| Crystal | Symmetry | Case | Method | Remark | Result |
|---|---|---|---|---|---|
| monoclinic Ga4Al4N2As5P | Cm | - | PBE | doubtful | direction-averaged hole mass m_h (harmonic mean) 0.465 m_0 |
| In2GaAl3P6 | Cm | - | PBEsol | - | direction-averaged hole mass m_h (harmonic mean) 0.257 m_0; Voigt–Reuss–Hill shear modulus 41.38 GPa; Young's modulus E in the Hill approximation 105.7 GPa; max. Γ phonon freq. (computed cell) 419.8 1/cm; ΔE_mix vs. R3m GaAlP2 and R3m InAlP2 -1.987 meV/atom; ν (Hill average) 0.278 |
| triclinic Hg2Mg5ZnS4Te4 | P1 | - | PBEsol | - | direction-averaged hole mass m_h (harmonic mean) 0.273 m_0; ΔE_mix vs. Cm HgZn3S2Te2 and Cm HgMg3S2Te2 15.50 meV/atom |
| triclinic SbI3Cl7F | P1 | - | LDA | - | direction-averaged hole mass m_h (harmonic mean) 3.044 m_0 |
| monoclinic In3GaSe4 | Pm | sheet, number of layers: 2 | optB88-vdW | - | direction-averaged hole mass m_h (harmonic mean) 2.010 m_0 |
| cubic KNaTaAsO6 | F-43m | - | PBE | doubtful | direction-averaged hole mass m_h (harmonic mean) 1.453 m_0 |
| monoclinic Ta3NbO10 | Pm | - | PBEsol | doubtful | direction-averaged hole mass m_h (harmonic mean) 5.186 m_0 |
| monoclinic CdZnCl4 | C2/m | - | LDA | doubtful | direction-averaged hole mass m_h (harmonic mean) 1.319 m_0 |
| α-molybdenum trioxide | Pnma | - | vdW-DF2 | - | direction-averaged hole mass m_h (harmonic mean) 1.728 m_0 |
| InAlO3 | R3c | - | RPBE+D3 | doubtful | direction-averaged hole mass m_h (harmonic mean) 2.712 m_0 |
| monoclinic Y3In3AlGaN8 | Cm | - | LDA | doubtful | direction-averaged hole mass m_h (harmonic mean) 0.946 m_0 |
| monoclinic In2GaAl3Sb5As | Cm | - | mBJ | - | direction-averaged hole mass m_h (harmonic mean) 0.161 m_0 |